La2CoRu2Ni (C2/m, No. 12)
functional: GGA-PBEsol
volume per atom: 17.0 Å³ per atom

SrCoPdO6 (P-31c, No. 163)
functional: GGA-PBEsol
volume per atom: 12.9 Å³ per atom

Sc2AuGe3 (P3m1, No. 156)
functional: r2SCAN meta-GGA
volume per atom: 18.4 Å³ per atom

CrMoRu6 (P-6m2, No. 187), +1% uniaxial strain along [11-20]
functional: HSE06 hybrid DFT
remark: doubtful: the cell isn't fully relaxed
volume per atom: 13.3 Å³ per atom